Simulation summary

Compound; System; Method; Remark; Result
a-SiO2 slab carrying 1.4 free OH per nm² of surface; "etch step (*O)Si(OH)3 + H2O(g) + H2O(g) → *OH + H2O(g) + Si(OH)4(g) (H2O breaking the last Si-O back bond, with a second H2O as the proton's relay; once the site has reacted with 2 H2O), reacting Si initially has O nearest neighbors at 1.62, 1.62, 1.63 and 1.64 Å and loses its bond to the one at 1.64 Å, 1.45 nm² cell"; r2SCAN+rVV10; "not checked against measurements; one patch of a glass that a learned potential made; one site of one small amorphous model; the surface is metastable, as it has a lower form"; "total binding energy of the two coadsorbed reactants relative to the free molecules and surface (negative if bound) -1.33 eV; reaction energy from separated reactants to separated products 0.95 eV; energy of reaction from infinitely separated reactants to surface-bound products prior to desorption -0.93 eV; combined desorption energy of the two volatile products 1.88 eV"
Ge(111):H (1 H per top Ge); etch step (*Ge)GeCl3 + HF(g) + H2O(g) → *GeH + GeCl3F(g) + H2O(g) (HF breaking the last Ge-Ge back bond, with H2O as the proton's relay), A_cell = 1.25 nm²; HSE06-D3(BJ)//r2SCAN+rVV10; not checked against measurements; "total binding energy of the two coadsorbed reactants relative to the free molecules and surface (negative if bound) -0.78 eV; reaction energy from separated reactants to separated products 0.82 eV; energy of reaction from infinitely separated reactants to surface-bound products prior to desorption 0.24 eV; combined desorption energy of the two volatile products 0.58 eV"
Si3N4 (amorphous, surface NH2: 4.3 nm⁻², surface NH: 4.3 nm⁻²); "etch step (*N)Si(OH)3 + H2O(g) + H2O(g) → *NH + H2O(g) + Si(OH)4(g) (H2O breaking the last Si-N back bond, with a second H2O as the proton's relay; once the site has reacted with 2 H2O), Si center with bond distances of 1.63, 1.64 and 1.64 Å to O and 1.71 Å to N before reaction, 1.71 Å bond cleaved, 1.16 nm² simulation cell"; rev-vdW-DF2//r2SCAN+rVV10; "not checked against measurements; one patch of a glass that a learned potential made; one site of one small amorphous model; the surface is metastable, as it has a lower form"; total binding energy of the two coadsorbed reactants relative to the free molecules and surface (negative if bound) -1.17 eV
GaN (0001) slab carrying 0.75 Cl per top Ga; etch step *GaCl2 + *N + HF(g) + H2O(g) → *GaCl2-F + *N-H + H2O(g), where F is shared with Ga (HF splitting its H-F bond over GaCl2 and N, with H2O as the proton's relay), 1.05 nm² slab cell; HSE06-D3(BJ)//r2SCAN+rVV10; "not checked against measurements; other bonds change too; the polar slab has an unscreened field"; total binding energy of the two co-adsorbed molecules before reaction (negative if bound) -1.51 eV
H/Si0.5Ge0.5(100)-(2×1) at a coverage of one H on each dimer atom; "etch step (*Ge)(*Si)Si(OH)2 + H2O(g) + H2O(g) → (*Ge)Si(OH)3 + *SiH + H2O(g) (H2O breaking the Si-Si back bond, with a second H2O as the proton's relay; once the site has reacted with 1 H2O), Si centre, initial d(Si–O) = 1.64, 1.65 Å, d(Si–Si) = 2.36 Å, d(Si–Ge) = 2.41 Å, breaking the bond initially 2.36 Å long, 1.22 nm² cell"; r2SCAN+rVV10; "not checked against measurements; one random arrangement of the alloy"; "total binding energy of the two coadsorbed reactants relative to the free molecules and surface (negative if bound) -1.06 eV; ΔE_rxn (separated reactants → separated products, best site found) -0.96 eV"
GaAs(110) passivated by one OH on each outermost Ga and one H on each outermost As; etch step *Ga + *AsH + HF(g) + NH3(g) → *Ga-F + *AsH-H + NH3(g) (HF splitting its H-F bond over Ga and AsH, with NH3 as the proton's relay), 1.35 nm² slab cell; HSE06-D3(BJ)//r2SCAN+rVV10; "not checked against measurements; the surface is metastable, as it has a lower form"; total binding energy of the two co-adsorbed molecules before reaction (negative if bound) -1.47 eV
hydroxylated monoclinic ZrO2(-111) with 2.3 terminal OH, 2.3 bridging OH and 2.3 H2O per nm²; etch step *Zr + *OH + HF(g) + H2O(g) → *Zr-F + H2O(g) + H2O(g) (HF turning OH into H2O, with H2O as the proton's relay), A_cell = 1.33 nm²; r2SCAN+rVV10; not checked against measurements; "total binding energy of the two coadsorbed reactants relative to the free molecules and surface (negative if bound) -1.75 eV; reaction energy from separated reactants to separated products -0.28 eV; ΔE_rxn (separated reactants → separated products, best site found) -0.51 eV; energy of reaction from infinitely separated reactants to surface-bound products prior to desorption -2.19 eV"